{"compound": "Zr₆FeCu", "space_group": "I4/mmm, tetragonal", "method": "r²SCAN", "Zr–Cu nearest-neighbor distance [Å]": 2.81, "Zr–Fe nearest-neighbor distance [Å]": 2.81, "first-neighbor distance r(Zr–Zr) [Å]": 3.14}
{"compound": "Sr₃Co₂RuO₉", "space_group": "P1, triclinic", "method": "r²SCAN+U", "average atomic basin volume of strontium from Bader analysis [Å3]": 15.6, "average atomic basin volume of cobalt from Bader analysis [Å3]": 7.3, "average atomic basin volume of ruthenium from Bader analysis [Å3]": 9.1, "average atomic basin volume of oxygen from Bader analysis [Å3]": 12.1}